Crystal, Symmetry, Theory, Real part of the dielectric function at 633 nm, Imaginary part of the relative permittivity at 633 nm
Ca2PtZn7, "P-4m2, no. 115", r2SCAN, -18, 9.4
Y2Ir3AuSi4, P-4m2, r2SCAN, -4.4, 12